Si: silicon with 1 Ga, 1 N and 2 H added, and 1 Si removed, structure 912d5f | Our DFT code (PBEsol) | energy change from the start -0.19 eV
L12 LaPb3(111) in Pm-3m | PBE | surface formation energy 0.46 J/m²
Zn(OH)2·H2O in P2_1/m | r2SCAN+rVV10 | total magnetic moment per atom 0.00 μ_B/atom
surface with F–Si(NH)–NH–Si–OCH3 dimer units | PBE | strain and steric energy 0.75 eV per dimer | ionization energy 4.03 eV
ZrN/HfO2 (1.8 nm)/SiO2 (0.7 nm) stack with 3 N in the O plane, 4 Hf in the contact plane and 2 C in the second plane | PBEsol interface lineup with HSE06 oxide band edges | effective metal work function 3.90 eV
SnSe, doped with 10^20.3 cm⁻³ Na, grown at 700 °C with anion share 1 | HSE (33% exact exchange) defect energies in mass action | decimal logarithm of the hole number density per cubic centimetre 20.30 | log10(compensating charge concentration [cm^-3]) 18 | supersaturation (μ − μ_sat) 0.0858 eV
TbRu2Ge2 in I4/mmm | r2SCAN | formation energy from the elements -0.72 eV atom⁻¹
half-Heusler YPdBi in F-43m, (100) surface | r2SCAN+rVV10 | surface formation energy 1.23 J/m²
BaGa2O4 in P6_322 | HSE06 | calculated direct band gap 4.81 eV
ZnTe:As (10% CdTe, [As] = 10^19.35 cm⁻³, growth temperature 1000 °C, anion share 0.5) | VASP (PBEsol with hybrid band edges) | decimal logarithm of the hole number density per cubic centimetre 19.33 | E_A − E_V 0.0519 eV | log10(compensating charge concentration [cm^-3]) 17.82 | supersaturation (μ − μ_sat) 0.0878 eV
NiSi3As in P-3m1, (0001) surface, no spin | r2SCAN | surface formation energy 0.05 J/m²
LaSbSe in P4/nmm | r2SCAN+rVV10 | total magnetic moment per atom 0.00 μ_B/atom